Computed values

Task: estimate the PBEsol on HSE06 geometries result for interstitial H (charge +1; 1.8 Å into the amorphous SiO2 from the interface; nearest its centre are H at 0.0 Å, O at 1.0 Å and O at 1.8 Å) in a stack of amorphous SiO₂ film on amorphous InGaZnO₄ (remark: atoms' shifts narrowly missed their lab check; one small model of the interface; includes a wider rearrangement of the stack).
Answer: initial-state shift in the 1s binding energy of one oxygen atom caused by the defect centered 1.0 Å away 2.24 eV, initial-state shift in the 1s binding energy of one oxygen atom caused by the defect centered 1.8 Å away 0.94 eV, initial-state shift in the 2p binding energy of one silicon atom caused by the defect centered 2.3 Å away 1.16 eV, initial-state shift in the 1s binding energy of one oxygen atom caused by the defect centered 2.4 Å away 0.58 eV, initial-state shift in the 2p binding energy of one silicon atom caused by the defect centered 2.5 Å away 0.58 eV and initial-state shift in the 1s binding energy of one oxygen atom caused by the defect centered 2.7 Å away 0.45 eV

Q: What does PBEsol on HSE06 geometries give for an O vacancy (charge 0; 0.4 Å into the orthorhombic Hf0.5Zr0.5O2 from the interface; nearest its centre are Zr at 1.8 Å, Hf at 1.9 Å and O at 2.6 Å) in a stack of o-Hf₀.₅Zr₀.₅O₂(100)/a-SiO₂ heterostructure (remark: atoms' shifts narrowly missed their lab check; one small model of the interface; the alloy is an ordered stand-in)?
A: The initial-state shift in the 1s binding energy of one oxygen atom caused by the defect centered 3.1 Å away is 0.07 eV, the defect-induced O 1s XPS binding energy shift in the initial-state approximation for the one atom of the lower-valued of 2 types located 3.2 Å from the center of the defect is -0.04 eV, the defect-induced O 1s core-level binding energy shift (initial-state approximation, single atom at 3.2 Å from the defect centre, higher-valued of 2 groups there) is 0.06 eV, the initial-state shift in the 3d binding energy of one zirconium atom caused by the defect centered 3.4 Å away is -0.05 eV, the defect-induced O 1s XPS binding energy shift in the initial-state approximation for the one atom of the lower-valued of 2 types located 3.5 Å from the center of the defect is -0.10 eV and the defect-induced O 1s core-level binding energy shift (initial-state approximation, single atom at 3.5 Å from the defect centre, higher-valued of 2 groups there) is 0.06 eV.

Q: What does PBEsol on HSE06 geometries give for an O vacancy (charge +2; 1.8 Å into the monoclinic HfO2 from the interface; nearest its centre are O at 1.5 Å, O at 2.2 Å and Hf at 2.2 Å) in a stack of amorphous SiO₂ with a monoclinic HfO₂(001) overlayer (remark: atoms' shifts narrowly missed their lab check; one small model of the interface; atoms move off their sites)?
A: The initial-state shift in the 1s binding energy of one oxygen atom caused by the defect centered 2.8 Å away is 0.48 eV, the initial-state shift in the 1s binding energy of one oxygen atom caused by the defect centered 2.9 Å away is 0.55 eV, the initial-state shift in the 1s binding energy of one oxygen atom caused by the defect centered 3.0 Å away is 0.60 eV, the defect-induced O 1s XPS binding energy shift in the initial-state approximation for the one atom of the lower-valued of 2 types located 3.1 Å from the center of the defect is 0.35 eV, the defect-induced O 1s core-level binding energy shift (initial-state approximation, single atom at 3.1 Å from the defect centre, higher-valued of 2 groups there) is 0.49 eV and the initial-state shift in the 2p binding energy of one silicon atom caused by the defect centered 3.1 Å away is 1.33 eV.

Task: estimate the PBEsol on HSE06 geometries result for interstitial C (charge -1; spin moment 1 μB; 0.4 Å into the amorphous SiO2 from the interface at the C face (000-1) of 4H-SiC; nearest its centre are C at 0.0 Å, O at 1.4 Å and C at 1.4 Å) in a stack of SiO₂ on the {0001} faces of 4H-SiC (structural model 3) (remark: atoms' shifts narrowly missed their lab check; one small model of the interface; a lower structure may be missing).
Answer: initial-state shift in the 1s binding energy of one oxygen atom caused by the defect centered 1.4 Å away -0.56 eV, initial-state shift in the 1s binding energy of one carbon atom caused by the defect centered 1.4 Å away -1.97 eV, initial-state shift in the 2p binding energy of one silicon atom caused by the defect centered 2.0 Å away -0.80 eV, defect-induced Si 2p XPS binding energy shift in the initial-state approximation for the one atom of the lower-valued of 2 types located 2.4 Å from the center of the defect -0.94 eV, defect-induced Si 2p core-level binding energy shift (initial-state approximation, single atom at 2.4 Å from the defect centre, higher-valued of 2 groups there) -0.71 eV and initial-state shift in the 1s binding energy of one oxygen atom caused by the defect centered 2.5 Å away -1.48 eV

Task: estimate the PBEsol on r2SCAN geometries result for Al on N's site (2.4 Å into the monoclinic HfO2(010) from the electrode's outer plane; nearest its centre are Al at 0.0 Å, O at 1.8 Å and O at 1.9 Å) in a stack of (010)-oriented monoclinic HfO₂ between two (001)-oriented TiN electrodes with O added at an areal density of 3.7 nm⁻² (remark: atoms' shifts narrowly missed their lab check; one small model of the interface; includes a wider rearrangement of the stack; atoms move off their sites).
Answer: initial-state shift in the 1s binding energy of one oxygen atom caused by the defect centered 1.8 Å away -0.31 eV, initial-state O 1s BE shift due to the defect for the atom with the 3rd highest of 3 distinct values 1.9 Å from its center 0.48 eV, defect-induced O 1s BE shift without final-state effects (one atom 1.9 Å from the defect center, 2nd highest signed value of the 3 site types there) 0.57 eV, defect-induced initial-state O 1s binding-energy shift for one atom 1.9 Å from the defect center (highest value among 3 site types at that distance) 0.68 eV, initial-state shift in the 1s binding energy of one oxygen atom caused by the defect centered 2.0 Å away 0.50 eV and defect-induced Hf 4f XPS binding energy shift in the initial-state approximation for the one atom of the lower-valued of 2 types located 3.0 Å from the center of the defect 0.19 eV

Q: What does PBEsol on HSE06 geometries give for an O vacancy (charge 0; 0.3 Å into the Si from the interface; nearest its centre are Si at 1.3 Å, Si at 1.4 Å and O at 2.1 Å) in a stack of SiO₂/Si(001) (remark: atoms' shifts narrowly missed their lab check; one small model of the interface)?
A: The initial-state shift in the 1s binding energy of one oxygen atom caused by the defect centered 3.8 Å away is 0.01 eV, the initial-state shift in the 2p binding energy of one silicon atom caused by the defect centered 4.0 Å away is 0.08 eV and the initial-state shift in the 2p binding energy of one silicon atom caused by the defect centered 4.2 Å away is 0.01 eV.

Q: What does PBEsol on HSE06 geometries give for an O vacancy (charge +2; 2.5 Å into the amorphous InGa3Zn2O8 from the interface; nearest its centre are O at 2.0 Å, O at 2.1 Å and Ga at 2.2 Å) in a stack of amorphous HfO₂ film on amorphous InGa₃Zn₂O₈ (remark: atoms' shifts narrowly missed their lab check; one small model of the interface; includes a wider rearrangement of the stack)?
A: The initial-state shift in the 1s binding energy of one oxygen atom caused by the defect centered 2.0 Å away is 0.42 eV, the initial-state shift in the 1s binding energy of one oxygen atom caused by the defect centered 2.1 Å away is 0.77 eV, the initial-state shift in the 2p binding energy of one gallium atom caused by the defect centered 2.2 Å away is 0.81 eV, the initial-state shift in the 3d binding energy of one indium atom caused by the defect centered 2.2 Å away is 0.80 eV, the initial-state shift in the 2p binding energy of one zinc atom caused by the defect centered 2.3 Å away is 0.94 eV and the initial-state shift in the 1s binding energy of one oxygen atom caused by the defect centered 2.5 Å away is 0.57 eV.

Q: What does PBEsol on HSE06 geometries give for an O vacancy with added 2 F (charge 0; 5.6 Å into the amorphous Al2O3 from the interface; nearest its centre are F at 1.4 Å, Al at 1.7 Å and O at 1.9 Å) in a stack of amorphous Al₂O₃ film on amorphous InGaZnO₄ (remark: atoms' shifts narrowly missed their lab check; one small model of the interface)?
A: The initial-state shift in the 1s binding energy of one oxygen atom caused by the defect centered 4.9 Å away is -0.32 eV.

Q: What does PBEsol on HSE06 geometries give for an O vacancy (charge 0; 5.9 Å into the amorphous SiO2 from the interface; nearest its centre are Si at 1.4 Å, Si at 1.5 Å and O at 2.4 Å) in a stack of amorphous Al₂O₃ film on amorphous SiO₂ (remark: atoms' shifts narrowly missed their lab check; one small model of the interface)?
A: The initial-state shift in the 1s binding energy of one oxygen atom caused by the defect centered 3.2 Å away is 0.04 eV, the defect-induced Si 2p XPS binding energy shift in the initial-state approximation for the one atom of the lower-valued of 2 types located 3.6 Å from the center of the defect is 0.00 eV, the defect-induced Si 2p core-level binding energy shift (initial-state approximation, single atom at 3.6 Å from the defect centre, higher-valued of 2 groups there) is 0.06 eV, the initial-state shift in the 1s binding energy of one oxygen atom caused by the defect centered 3.7 Å away is -0.02 eV, the defect-induced initial-state Si 2p binding-energy shift averaged over 2 atoms 3.7 Å from the defect center is 0.03 eV and the defect-induced initial-state O 1s binding-energy shift averaged over 2 atoms 4.1 Å from the defect center is -0.01 eV.

Q: What does PBEsol on HSE06 geometries give for an O vacancy (charge 0; 2.2 Å into the amorphous SiO2 from the Si/SiO2 interface at the channel's lower face; nearest its centre are Si at 1.3 Å, Si at 1.3 Å and O at 2.1 Å) in a stack of HfO2/SiO2 on Si(001) (remark: atoms' shifts narrowly missed their lab check; one small model of the interface)?
A: The initial-state shift in the 1s binding energy of one oxygen atom caused by the defect centered 3.8 Å away is -0.01 eV.

Q: What does PBEsol on HSE06 geometries give for an O vacancy (charge +2; 4.4 Å into the amorphous SiO2 from the interface at the Ga face (0001) of GaN; nearest its centre are O at 0.2 Å, Si at 1.5 Å and Si at 1.8 Å) in a stack of SiO₂/GaN system (polar GaN orientations) (remark: atoms' shifts narrowly missed their lab check; one small model of the interface; includes a wider rearrangement of the stack; atoms move off their sites; the defect has rebonded away from its first site)?
A: The initial-state O 1s BE shift due to the defect for the atom with the 3rd highest of 3 distinct values 3.7 Å from its center is -0.24 eV, the defect-induced O 1s BE shift without final-state effects (one atom 3.7 Å from the defect center, 2nd highest signed value of the 3 site types there) is 0.11 eV, the defect-induced initial-state O 1s binding-energy shift for one atom 3.7 Å from the defect center (highest value among 3 site types at that distance) is 0.21 eV, the initial-state shift in the 2p binding energy of one silicon atom caused by the defect centered 3.7 Å away is 0.38 eV and the initial-state shift in the 1s binding energy of one oxygen atom caused by the defect centered 3.9 Å away is 0.37 eV.

Q: What does PBEsol on HSE06 geometries give for interstitial H (charge -1; 0.2 Å into the amorphous SiO2 from the interface; nearest its centre are H at 0.0 Å, Si at 1.6 Å and O at 2.3 Å) in a stack of SiO₂ on strained Si₀.₇₅Ge₀.₂₅(001) lattice-matched in plane to Si (remark: atoms' shifts narrowly missed their lab check; one small model of the interface; the alloy is an ordered stand-in)?
A: The initial-state shift in the 1s binding energy of one oxygen atom caused by the defect centered 3.7 Å away is -0.34 eV, the initial-state shift in the 2p binding energy of one silicon atom caused by the defect centered 3.8 Å away is -0.33 eV and the initial-state shift in the 2p binding energy of one silicon atom caused by the defect centered 3.9 Å away is -0.26 eV.

Task: estimate the PBEsol on HSE06 geometries result for an O vacancy with added 2 H (charge +4; 2.1 Å into the amorphous In2O3 from the interface; nearest its centre are O at 0.9 Å, In at 1.8 Å and O at 1.9 Å) in a stack of amorphous HfO₂ film on amorphous In₂O₃ (remark: atoms' shifts narrowly missed their lab check; one small model of the interface; the passivant doesn't stay bonded at the defect).
Answer: initial-state shift in the 1s binding energy of one oxygen atom caused by the defect centered 5.7 Å away 0.60 eV

Task: estimate the PBEsol on HSE06+D3(BJ) geometries result for an O dangling bond (backed by two Hf) (charge +1; 1.8 Å into the amorphous HfO2 from the interface; nearest its centre are O at 0.0 Å, O at 1.5 Å and Hf at 2.2 Å) in a stack of a-HfO₂/1L-MoS₂ heterostructure (remark: atoms' shifts narrowly missed their lab check; one small model of the interface).
Answer: initial-state shift in the 1s binding energy of one oxygen atom caused by the defect centered 3.8 Å away 0.29 eV and initial-state shift in the 2p binding energy of one sulfur atom caused by the defect centered 3.9 Å away 0.04 eV